gas-phase reaction HF + Si(NH2)3 → H + SiF(NH2)3, second reactant: a molecular model of a K centre, which is a threefold Si with an unpaired electron; surface modeled: silicon nitride / ωB97M-V//ωB97X-D3(BJ) (remark: not checked against measurements) / H(TS) − H(separated reactants) at 298 K on the doublet (S = 1/2) surface 29.7 kJ/mol
rutile germania, As dopant on a Ge site, ground-state configuration in each charge state / DFT-HSE06 (remark: not checked against measurements) / minimum principal component of the elastic dipole tensor, charge state +1, Fermi level at the valence band maximum (positive for expansion) -4.4 eV / median eigenvalue of Pij for q = +1 and EF = Ev (positive = lattice expansion) -2.7 eV / maximum principal elastic dipole, charge +1, EF − E_VBM = 0 (positive for expansion) 2.6 eV
Al(001)/P4mm-KNbO₃(001)/Al(001) junction in short circuit, 16 cation planes thick, ending in NbO2 below and KO above, fcc Al strained to fit the film, abrupt single-domain model, at the top electrode / PBEsol with a finer k-mesh on r2SCAN+rVV10 geometries (remark: the same calculation in r2SCAN+rVV10 missed its lab check; an electrode reconstructed; sensitive to the k-mesh; carriers spilled into the film in r2SCAN+rVV10, so barriers and fields reflect a pinned band edge, not the interface; includes any change in the interface's bonding) / electron barrier with polarization pointing away from the electrode minus that with it pointing toward the electrode 0.34 eV
an interstitial O2 molecule in amorphous In-Ga-Zn oxide (In:Ga:Zn = 5:1:6), at a site beside a void where it rests at charge 0 as a triplet O2 molecule, with O bonded to Zn at 2.33 Å, and O bonded to In at 2.56 Å / DFT-HSE06 (remark: a learned potential made the glass; not checked against measurements, and a related check on crystals missed; one site in one model; includes a lasting rearrangement of the glass) / effective two-electron correlation energy (U_eff) 0.45 eV
NiSi(010) (clean surface, Pnma indexing, b = shortest axis), N atom (bonded to O, and to Si and Ni of the surface) of intact adsorbed NO, areal coverage of 0.89 per square nanometer / r2SCAN ΔSCF on r2SCAN+rVV10 geometries (remark: not checked against measurements; the thin slab distorts; the surface is metastable, as it has a lower form; at best metastable, as a reacted form is lower) / EB(N 1s) + Φ(adsorbate-free surface) − EB(N 1s of N bonded to 3 H in gas-phase NH₃) -2.92 eV / initial-state N 1s CLS vs N bonded to 3 H in NH₃(g), after adding Φ of the adsorbate-free surface 2.67 eV / core-hole screening part of ΔEB(N 1s) relative to N coordinated by 3 H in NH₃(g), with the adsorbate-free work function Φ added -5.59 eV
LiNbO3 (R3c), (01-12) surface, LiNbO3-type structure, 18.7 Å slab, relaxed in the 1×1 cell, cut between atomic planes 0.98 Å apart, with Li outermost on one side and O on the other, on the side cut with Li outermost, for the Nb atom 1.85 Å below the outermost atom / DFT-r2SCAN (remark: may depend on the slab's thickness) / outward displacement from the ideal bulk position 0.08 Å / in-plane displacement from the bulk position 0.04 Å / Bader effective charge Q 2.81 e / shortest Nb-O interatomic distance 1.824 Å
gas-phase DEA reaction AlFCl₂ + e⁻ → AlCl₂ + F⁻ / ωB97M-V//ωB97X-D3(BJ) (remark: not checked against measurements) / Eth (thermochemical, 0 K) 3.28 eV
Ga(H₂PO₄)(H₂O)₅²⁺ (aq), octahedral, singlet, ligand bound by 1 phosphoryl O, protonated at phosphoryl O ×2; ligand, in any protonation state: phosphate / ωB97M-V/SMD//B3LYP-D4 with no outer waters / Wiberg bond order from Ga to the ligand's phosphoryl O 0.51 / minimum Ga–water Wiberg bond order 0.38 / maximum Ga–OH₂ Wiberg bond index 0.42
gaseous Te(vinyl), name: vinyltellurium / ωB97M-V//ωB97X-D3(BJ) (remark: not checked against measurements) / IE_v 8.29 eV / IE_ad 8.27 eV / EA (vertical) 1.82 eV / adiabatic electron affinity 1.89 eV / vertical detachment energy (VDE) of the anion 1.88 eV
tetragonal (P42/nmc) Hf0.5Zr0.5O2 with La on 3.12% of the cation sites and F on 1.56% of the anion sites, stress-free, one quasi-random Zr16Hf15LaO63F cell / r2SCAN+rVV10 / V per cation 33.73 Å3
amorphous In-Zn-O with In:Zn = 1:1, O atom (of a hydroxyl; neighbours In at 2.15 Å (which has 6 O), In at 2.18 Å (6 O), In at 2.54 Å (6 O); H at 0.993 Å; 0.99 Å from the defect) at interstitial H (charge +1; as a hydroxyl; nearest metals In at 2.6 Å, Zn at 2.6 Å, In at 2.7 Å, In at 2.9 Å and In at 3.0 Å) / LAK on r2SCAN geometries (remark: such values missed their lab check; a learned potential made the glass; includes a lasting rearrangement of the glass) / ¹⁷O quadrupole coupling constant (C_Q) -4.93 MHz / EFG asymmetry parameter η 0.58
CHCHCHO/Cu(111) adsorption system / rev-vdW-DF2 / nearest surface Cu distance from adsorbate C 2.05 Å / nearest surface Cu distance from adsorbate O 1.98 Å / longest C-H bond length in the adsorbate 1.12 Å / longest carbon-carbon bond length in the adsorbate 1.42 Å / d(C–O) in the adsorbate 1.26 Å
clean Co(0001), ordered monolayer of the sulfonic acid C8H18O3S (R-SO3H → RSO3* + ½ H2, R = octyl) / optB88-vdW on rev-vdW-DF2 geometries (remark: not checked against measurements; a small difference, which magnifies errors) / reaction energy ΔEr per molecule inserted into the monolayer (from 3.17 to 3.81 molecules/nm², negative if downhill) -2.3 eV / reaction energy ΔEr per molecule inserted into the monolayer (from 3.81 to 4.76 molecules/nm², negative if downhill) -2.7 eV
TiO₂:Al (rutile, 2 Al_Ti + 1 V_O in 24 f.u.), lowest arrangement found, stress-free, space group Amm2 / r2SCAN+rVV10 (remark: not checked against measurements) / fraction of O character at the top of the valence band 0.98 / Ti character of the CBM 0.96
wurtzite-phase AlN(0001) capacitor with MoO₂-terminated SrMoO₃(001) top and bottom electrodes shorted together, 8 cation planes thick, cubic perovskite SrMoO3 strained to fit the film, single domain, at the interface that the polarization points toward / r2SCAN+rVV10 (remark: not checked against measurements; an electrode reconstructed; an interface reacted) / areal density of contacts between aluminum in the film and oxygen in the electrode 9.3 per nm² / shortest Al(film)–O(electrode) distance 1.72 Å / mean interfacial bond length between film Al and electrode O 1.82 Å / areal density of contacts between aluminum in the film and molybdenum in the electrode 14.7 per nm² / shortest Al(film)–Mo(electrode) distance 2.63 Å / mean interfacial bond length between film Al and electrode Mo 3.03 Å
ZnO (P63mc) with Sb on 1.39% of the Zn sites (5.9×10²⁰ cm⁻³), periodic array of neutral dopants, at the undoped r2SCAN lattice, site symmetry 3m, no spin-orbit coupling / LAK on r2SCAN geometries (remark: not checked against measurements; another form is close in energy, and other methods may prefer it) / mean energy of the Sb p level in the conduction band (above the valence band edge) 3.86 eV / bottom of the Sb p level in the conduction band (above the valence band edge) 3.60 eV / top of the Sb p level in the conduction band (above the valence band edge) 4.48 eV / filling of the Sb p level in the conduction band 0.0 % / share on Sb of the Sb p level in the conduction band 31 %
gas-phase ion-pair formation e⁻ + Si(SiMe3)F2 → Si(SiMe3)F⁺ + F⁻ + e⁻ / B2GP-PLYP-D3(BJ)//ωB97X-D3(BJ) (remark: not checked against measurements) / Eth (thermochemical, 0 K) 9.47 eV
zircon-type ZrSiO₄, H dopant on an O site, μi = μi(pure element) for every species / r2SCAN with HSE06 band edges (remark: not checked against measurements) / defect formation energy at mid-gap 4.58 eV / most stable charge state with the Fermi level at midgap 1 e
Al–Cl bond cleavage in Al(CH₃CH(CH₂)CH₃)3Cl* to give Al(CH₃CH(CH₂)CH₃)3* and Cl* on the Al-terminated (110) surface of Al₃Ti / r2SCAN+rVV10//rev-vdW-DF2 (remark: the same calculation in rev-vdW-DF2 missed its lab check; only an estimate, as no saddle converged) / activation energy from the adsorbed reactant 0.54 eV
amorphous HfO₂ with a surface OH concentration of 6.7 per nm², reaction O-H* + AlCl3 → O-AlCl2* + HCl (first ligand exchange), lateral cell area of 1.19 nm² / rev-vdW-DF2//r2SCAN+rVV10 (remark: not checked against measurements; a more strongly bound state lies off this path; one patch of a glass that a learned potential made) / ΔE_ads before reaction (negative if bound) -2.45 eV
(101) face of alpha-cristobalite SiO₂ with 2.4 O-bound trimethylsilyl groups and 2.4 OH groups per square nanometre, C atom (in C5H2F6O2; bonded to 3 F and C; one of 2 alike) of reacted hexafluoroacetylacetone (enol) (turned into C6H5F6O2 (with CH3 from the slab, on Si)), areal coverage of 0.61 per square nanometer / HSE06 ΔSCF on r2SCAN+rVV10 geometries (remark: its lab check passed, but had no case like this; one of several forms of this termination; other products may be lower) / C 1s BE (vs. E_vac of the adsorbate-free surface, one-point calibration to experiment) 297.49 eV
CsCl-type HfOs, structure optimized with r2SCAN / LAK / average Fermi velocity 8.42 ×10⁵ m/s
CHNH* dissociation to HCN* + H* at the (111) surface of rhodium / harmonic transition-state theory on rev-vdW-DF2 (remark: this method missed its lab check on barriers) / log10 of the forward rate constant in s⁻¹ at 200 °C 3.0 / log10 of the forward rate constant in s⁻¹ at 300 °C 4.9 / log10 of the forward rate constant in s⁻¹ at 400 °C 6.2 / log10 of the reverse rate constant in s⁻¹ at 300 °C, per site at unit coverages 5.0
an O vacancy near the interface of Si4O5N2 on Si(001), 1.9 Å into the amorphous Si4O5N2 from interface 1, total charge 0, reaction: Si-Si + H2 → Si-H + H-Si / r2SCAN+rVV10 (remark: one path at one site in one model; not checked against measurements) / EIS − E(site⁰) − E(H₂, gas) 0.27 eV / transition-state energy relative to the isolated neutral site and gas-phase H₂ 2.04 eV / final-state energy relative to the isolated neutral site and gas-phase H₂ -0.07 eV